DFT results

HSE06 predicts that Zn4HgMg3Se8 (P3m1, #156) (-1% isotropic strain within the (0001) plane) has a cell volume per atom of 24.8 Å^3/atom.
PBE0@PBE gives SnZrSr2O6 (Pmm2, #25) a calculated direct band gap of 5.480 eV.
LDA predicts that OsHBr2Cl4 (C2/m, #12) (-3% isotropic strain within the (100) plane) has a maximum local spin moment of 1.611 μB.
LDA predicts that hcp cobalt metal (spin spiral with a rotation angle of 90°) has a magnetic moment per atom of 0.00 μ_B/atom. Experiment gives Co (P63/mmc) a saturation moment per atom of 1.72 μB (bulk).
r2SCAN gives B2 RuV (Pm-3m, #221) a bulk modulus K of 272 GPa.
PBEsol predicts that V2MgS4 (Pnnm, #58) (lattice fixed to that of MgNb2S4) (remark: doubtful: the gap is so narrow that the bands may be inverted) has a conduction-band effective mass of 0.85 m_e.
DD-RSH-CAM gives Sc5Ga3N8 (C222) a calculated bandgap energy of 2.35 eV.
PBEsol predicts that CuLa2N3 (Immm, #71) has a magnetic moment per atom of 0.04 μ_B/atom.